Computed values

We ran r²SCAN on Ge7Si (P3m1) (+1% biaxial strain in the (0001) plane) and found that its calculated band gap is 0.21 eV.
When high-temperature clinoenstatite (MgSiO3) (C2/c) (+1% uniaxial strain along [100], other dimensions held) is calculated with HSE06@PBE, the calculated band gap is 6.30 eV. Measurements on unstrained MgSiO3 (enstatite, Pbca) find a band gap of 8.8 eV (300 K, normal-incidence specular reflectance).